r2SCAN+rVV10 gives KLaCo<sub>3</sub>Ge<sub>3</sub> (P4/nmm, no. 129) a maximum local magnetic moment of 1.44 μ_B, a net magnetization of 0.00 T and an abs((N_↑ − N_↓)/(N_↑ + N_↓)) at E<sub>F</sub> of 0.00 %.
r2SCAN, against HSE06's band edges gives N substituting for O (NO) in ZrOSe (P2<sub>1</sub>3, no. 198) a position of the defect's donor level below E<sub>CBM</sub> of 2.51 eV, a dopant acceptor level above the VBM of 0.44 eV and a depth of the deepest CTL from the closest band edge of 0.44 eV.
r2SCAN+D4 predicts that the (10-12) facet of Bi<sub>3</sub>SBr<sub>7</sub> (P3m1, no. 156) has an E<sub>surf</sub> of 0.18 J/m2.
hybrid DFT (HSE06) predicts that KPrPd<sub>6</sub>O<sub>8</sub> (Pm-3, no. 200) (remark: 4f levels left out) has a theoretical direct gap E<sub>g</sub>^dir of 0.39 eV.
DFT (r2SCAN) gives MnCo<sub>10</sub>Ga<sub>4</sub>Al<sub>5</sub> (I4/m, no. 87) an E<sub>f</sub> of -0.36 eV per atom.
r2SCAN+rVV10 gives Sr6Ca2As2Te5 (R-3m) a G-modulus of 23 GPa and a Young's modulus (Y) of 58 GPa.
DFT (r2SCAN) gives Y<sub>5</sub>Ru<sub>3</sub> (P6<sub>3</sub>/mcm, no. 193) an E<sub>f</sub> of -0.29 eV per atom.
DFT (r2SCAN) gives CoPO<sub>4</sub> (Cmcm, no. 63) an E<sub>f</sub> of -1.88 eV per atom.